First-principles data

| Compound | Space group | System | Method | Remark | Result | experimental value |
|---|---|---|---|---|---|---|
| Na2SrSnSe4 | I-42m | - | WC | - | directional harmonic mean hole mass ⟨1/mh*⟩⁻¹ 0.925 m₀ | - |
| monoclinic SrPb2SnTe3S | Pm | -2% uniaxial strain along [100] | r2SCAN meta-GGA | - | directional harmonic mean hole mass ⟨1/mh*⟩⁻¹ 0.148 m₀; total energy per atom referenced to zero strain 1.440 meV atom⁻¹; σ_uniaxial (tensile > 0) -0.668 GPa | - |
| rhombohedral C4F6 | R-3m | at 1.5 GPa | DFT-LDA | doubtful | directional harmonic mean hole mass ⟨1/mh*⟩⁻¹ 6.256 m₀ | - |
| monoclinic nitrogen | C2/c | at 2 GPa | rev-vdW-DF2 | doubtful | directional harmonic mean hole mass ⟨1/mh*⟩⁻¹ 3.691 m₀ | - |
| Sn4H8N2S2 | C2/c | - | rev-vdW-DF2 | - | directional harmonic mean hole mass ⟨1/mh*⟩⁻¹ 2.166 m₀ | - |
| monoclinic SbAs3Te6 | P21/m | +2.4% biaxial strain in the (001) plane | TM | - | directional harmonic mean hole mass ⟨1/mh*⟩⁻¹ 0.415 m₀ | - |
| Ag2CO3 | P21/m | +1.5% uniaxial strain along [100], other dimensions held | DFT (PBEsol) | doubtful | directional harmonic mean hole mass ⟨1/mh*⟩⁻¹ 1.080 m₀ | - |
| triclinic C18H4Cl4As4S4 | P-1 | +1.5% uniaxial strain along [001] | HSE06+D3(BJ) | doubtful | directional harmonic mean hole mass ⟨1/mh*⟩⁻¹ 2.325 m₀ | - |
| Pb4CdS2Se3 | R-3m | - | r2SCAN meta-GGA | - | directional harmonic mean hole mass ⟨1/mh*⟩⁻¹ 0.227 m₀; arithmetic mean of the Voigt and Reuss shear moduli 24.15 GPa; VRH Young's modulus 63.53 GPa; C11 85.82 GPa; C12 43.16 GPa | - |
| triclinic SrSbS4 | P-1 | - | TASK | - | directional harmonic mean hole mass ⟨1/mh*⟩⁻¹ 1.108 m₀ | - |
| trigonal PbMgZnSe3 | P3m1 | - | TASK | - | directional harmonic mean hole mass ⟨1/mh*⟩⁻¹ 0.782 m₀ | - |
| monoclinic SbGaS2Se | Cm | - | HSE06 hybrid DFT | doubtful | directional harmonic mean hole mass ⟨1/mh*⟩⁻¹ 0.953 m₀ | - |
| monoclinic barium carbide | C2/m | - | MS2 | - | directional harmonic mean hole mass ⟨1/mh*⟩⁻¹ 7.483 m₀ | - |
| trigonal Al6Se5S | P3m1 | +3% biaxial strain in the (0001) plane | rev-vdW-DF2 | - | directional harmonic mean hole mass ⟨1/mh*⟩⁻¹ 0.372 m₀; total energy per atom referenced to zero strain 14.32 meV atom⁻¹; average of the two in-plane principal stresses (tension taken as positive) 3.032 GPa | - |
| rhombohedral BaTl2Se2O8 | R-3m | - | DFT (PBEsol) | doubtful | directional harmonic mean hole mass ⟨1/mh*⟩⁻¹ 2.458 m₀ | - |
| monoclinic C38H22 | P21/c | - | PBEsol+D3 | - | directional harmonic mean hole mass ⟨1/mh*⟩⁻¹ 3.220 m₀ | - |
| tetragonal Sn2ZrPbO6 | P4mm | - | r2SCAN meta-GGA | doubtful | directional harmonic mean hole mass ⟨1/mh*⟩⁻¹ 0.793 m₀ | - |
| orthorhombic BaAgNaSe2 | Cmme | on the lattice of BaAgCuSe2 | DFT-LDA | - | directional harmonic mean hole mass ⟨1/mh*⟩⁻¹ 0.504 m₀ | - |
| Cs2MnF4 | I4/mmm | - | HISS | not the ground state | directional harmonic mean hole mass ⟨1/mh*⟩⁻¹ 1.134 m₀; arithmetic mean of the Voigt and Reuss shear moduli 15.70 GPa; VRH Young's modulus 40.98 GPa; C11 66.11 GPa; C12 25.31 GPa; C13 21.02 GPa | - |
| cubic Cs2PdH6 | Fm-3m | - | SOGGA | - | directional harmonic mean hole mass ⟨1/mh*⟩⁻¹ 1.707 m₀; arithmetic mean of the Voigt and Reuss shear moduli 5.56 GPa; VRH Young's modulus 14.68 GPa; C11 20.83 GPa; C12 9.91 GPa | - |
| rhombohedral selenium | R-3 | at 3 GPa | rSCAN | - | directional harmonic mean hole mass ⟨1/mh*⟩⁻¹ 1.479 m₀ | Se (trigonal, P3121) at ambient pressure: hole mass 1.4 m_e (density-of-states) |
| trigonal Mg3Cd3Se5Te | P3m1 | - | r2SCAN meta-GGA | - | directional harmonic mean hole mass ⟨1/mh*⟩⁻¹ 0.371 m₀ | - |
| chalcopyrite magnesium silicon nitride | - | +2.4% biaxial strain in the (001) plane | WC | doubtful | directional harmonic mean hole mass ⟨1/mh*⟩⁻¹ 2.198 m₀ | - |
| tetragonal Ge2ZrSnO6 | P4/mmm | - | DFT (PBEsol) | doubtful | directional harmonic mean hole mass ⟨1/mh*⟩⁻¹ 1.628 m₀ | - |